Within SevenNet-0 (machine-learned potential), tetragonal Nb2VSi2 [P4/mbm, tetragonal] is found to have a shear modulus (Hill average) of 44.12 GPa, a Young's modulus (Hill average) of 122.1 GPa, an elastic constant C11 of 215.6 GPa, an elastic constant C12 of 142.5 GPa, an elastic constant C13 of 164.2 GPa and an elastic constant C33 of 209.4 GPa.
Ca2CN2Cl2 [C2/m] was studied in PET-OMAD-S (machine-learned potential), where its shear modulus (Hill average) equals 24.48 GPa, its Young's modulus (Hill average) equals 63.62 GPa, its Poisson's ratio (Hill average) equals 0.299, its longitudinal speed of sound in a polycrystal equals 5.792 km/s, its transverse speed of sound in a polycrystal equals 3.099 km/s and its elastic Debye temperature equals 394.8 K.
monoclinic K2PbSeTe [P21/m, monoclinic] was studied in PET-OMat-S+D3(BJ) (machine-learned potential), where its shear modulus (Hill average) equals 7.81 GPa, its Young's modulus (Hill average) equals 19.78 GPa, its Poisson's ratio (Hill average) equals 0.267, its longitudinal speed of sound in a polycrystal equals 2.450 km/s, its transverse speed of sound in a polycrystal equals 1.382 km/s and its elastic Debye temperature equals 133.8 K.
Within PET-OMat-S (machine-learned potential), orthorhombic InAlS2 [Pnma, orthorhombic] is found to have a shear modulus (Hill average) of 10.81 GPa, a Young's modulus (Hill average) of 26.24 GPa, a Poisson's ratio (Hill average) of 0.213, a longitudinal speed of sound in a polycrystal of 2.961 km/s, a transverse speed of sound in a polycrystal of 1.788 km/s and an elastic Debye temperature of 200.5 K.